Calculated properties

Crystal; Symmetry; System; Method; Remark; net magnetic moment μ [μB/atom]
PrAlH₆; R3̄m, #166; (112̄0) facet, slab thickness = 12.6 Å; GGA-PBEsol; -; 0.25
CoNiInSb; P2₁, #4; (100) facet, slab thickness = 4.9 Å; GGA-PBEsol; -; 0.34
Ti₂ZrMoSeS₇; Cm, #8; -; r²SCAN; -; 0.17
Mn₂PtAl₃; P4/mmm, #123; -; BEEF-vdW; -; 0.49
Fe₂CoNi₃; P3̄m1, #164; (112̄0) facet, slab thickness = 7.4 Å; HSE; doubtful: the cells may be in different spin or electronic states, so their differences needn't come from the stated change; 1.78
Rb2LiCrI6; -; (10-10) film, about 14 Å thick (on the ordered crystal's own axes), with Cl for the outermost I; HSE; -; 0.30
Co₂Pt₃Ni₄; C2/m, #12; -; HSE; -; 1.06
NiAgCu₂; R3m, #160; (112̄0) facet, slab thickness = 3.9 Å; GGA-PBEsol; -; 0.12
Mn₄AuC₂As; P6̄m2, #187; (112̄0) facet, slab thickness = 4.4 Å; HSE12s; -; 1.92
CoNiCu₂; R3̄m, #166; (112̄0) facet, slab thickness = 6.2 Å; HSE; doubtful: the cells may be in different spin or electronic states, so their differences needn't come from the stated change; 0.68
ilmenite-type sodium manganese trichloride; -; -; HSE; -; 1.00
VGeO₄; I4₁md, #109; (110) facet, slab thickness = 4.4 Å; WC; -; 0.17